With HSE06, we obtain for the rubidium manganese titanium chloride Rb2MnTiCl6 (space group C2/m, no. 12) an E_f of -1.92 eV/atom. Calculations on the nickel manganese fluoride NiMnF4 (space group I4_1md, no. 109) with r2SCAN+U yield a total magnetic moment per atom of 0.00 μB per atom.